Computed values

1T-ZrS2 [P-3m1] | r2SCAN+D3(BJ) | ρ: 3.782 g/cm^3 | ⟨dNN⟩: 2.563 Å | a: 3.671 Å | c: 5.844 Å | mean bond length between the Zr site and its 6 nearest neighbours: 2.563 Å [experiment: density 3.82 g/cm³ (pycnometry), a = 3.662, c = 5.813 Å (octahedral coordination)]
PbSi7C8 [F-43m] | mBJ | effective mass of electrons: 0.43 m_0
ordered Sn0.1Si0.3Ge0.6 [Cm], [010]–[100] shear strain: +1.12% | HSE06 hybrid DFT | lowest zone-centre optic mode frequency (negative when imaginary): 71.65 cm^-1
CsLiTeCl6 [P312], at 4 GPa | revPBE0 | calculated Eg^dir: 3.956 eV
TaNb2Mo5 [I4/mmm], -0.5% biaxial strain in the (001) plane | HSE06 hybrid DFT | atomic volume: 16 Å³/atom
RbMg4P2As [P4/mmm] | HSE06 hybrid DFT | atomic volume: 25 Å³/atom
WFe2Ni [P4/mmm], at p = 7.5 GPa | DFT (PBEsol) | atomic volume: 11 Å³/atom
RuB [P-6m2] | r2SCAN meta-GGA | lowest zone-centre optic mode frequency (negative when imaginary): 534.1 cm^-1
ZnPbBr4 [P2/m] | rVV10 | atomic volume: 30 Å³/atom
Zr3Sn [P63/mmc] | WC | density of states N(E) averaged over approximately EF ± 0.2 eV: 0.864 states/eV per atom
double perovskite LiLa2NbO6, under biaxial strain of +0.5% in the (001) plane | DFT (PBEsol) | ε(0): 35
Sn2PbSi5 [P-42m] | HSE06 hybrid DFT | bulk elastic modulus: 68 GPa